Simulation summary

| Formula | Symmetry | Functional | Result |
|---|---|---|---|
| Li2In3 | P4/mmm | r2SCAN | bandwidth of hyperbolic dispersion 0.00 eV; CIELAB chroma 0.00; CIELAB lightness 93; a* (redness/greenness) 0.00; CIELAB b* 0.00; lowest plasma energy E_p over electric-field directions 5.11 eV |
| CuSe2 | Pnnm | r2SCAN+rVV10 | bandwidth of hyperbolic dispersion 0.00 eV; CIELAB chroma 10; CIELAB lightness 64; a* (redness/greenness) 1; CIELAB b* -10; lowest plasma energy E_p over electric-field directions 4.29 eV |
| WC-type HfS | P-6m2 | r2SCAN | bandwidth of hyperbolic dispersion 0.00 eV; CIELAB chroma 4; CIELAB lightness 75; a* (redness/greenness) 1; CIELAB b* 4; solar-weighted absorptance of a planar surface 53 % |
| YThSe2 | R-3m | r2SCAN | bandwidth of hyperbolic dispersion 0.00 eV; CIELAB chroma 16; CIELAB lightness 75; a* (redness/greenness) 9; CIELAB b* 13; lowest plasma energy E_p over electric-field directions 5.13 eV |
| PbNbS2 | P63/mmc | r2SCAN+rVV10 | bandwidth of hyperbolic dispersion 0.39 eV; CIELAB chroma 4; CIELAB lightness 69; a* (redness/greenness) -1; CIELAB b* -3; lowest plasma energy E_p over electric-field directions 2.58 eV |
| Hf4NiP2Te2 | P-3m1 | r2SCAN+rVV10 | bandwidth of hyperbolic dispersion 0.00 eV; CIELAB chroma 11; CIELAB lightness 76; a* (redness/greenness) 0.00; CIELAB b* 11; lowest plasma energy E_p over electric-field directions 1.96 eV |
| SrCd5Zn2 | Immm | r2SCAN | bandwidth of hyperbolic dispersion 0.00 eV; CIELAB chroma 2; CIELAB lightness 86; a* (redness/greenness) 1; CIELAB b* 2; lowest plasma energy E_p over electric-field directions 5.43 eV |
| PdCdSb | F-43m | r2SCAN | bandwidth of hyperbolic dispersion 0.00 eV; CIELAB chroma 17; CIELAB lightness 71; a* (redness/greenness) 5; CIELAB b* -16; lowest plasma energy E_p over electric-field directions 6.29 eV |